Calculated properties

- silver aluminate (P4/mmm), constrained to the AuAlO2 lattice: PBE+D3(BJ) density of states within about 0.2 eV of the Fermi energy 0.158 states/eV per atom, average band velocity magnitude at EF 2.699 10⁵ m/s